Calculated properties

Crystal & Space group & System & Method & Remark & Result \\
\hline
BaSrCoNiO5 & Pmmm & at 4 gigapascals & DFT (PBE) & - & density of states within about 0.2 eV of the Fermi level 0.760 states/eV per atom; spin polarisation near the Fermi level -87.66 %; largest spin moment on one atom 2.294 μB \\
scandium bismuth aluminum oxide ScBi2AlO6 & R3 & biaxial ε∥ = +1%, (0001) plane & SCAN & - & volume 12.5 Å³ per atom \\
HfZr3O8 & Amm2 & - & DFT (PBE) & - & volume 11.4 Å³ per atom \\
copper cadmium arsenide CuCd4As3 & P-6m2 & - & vdW-DF-cx & - & density of states within about 0.2 eV of the Fermi level 0.334 states/eV per atom \\
InGaPSb & P3m1 & - & HSE06 hybrid DFT & - & calculated band gap 0.00 eV \\
AuCl & - & sheet, -1% biaxial strain in its plane & SCAN & doubtful & hole mass (harmonic mean over directions) 0.329 m_e \\
cadmium zinc sulfide Cd3ZnS4 & P3m1 & biaxial ε∥ = -1.2%, (0001) plane & DFT (PBE) & - & calculated band gap 1.33 eV \\
half-Heusler LuPtBi & - & - & SCAN & - & calculated band gap 0.00 eV \\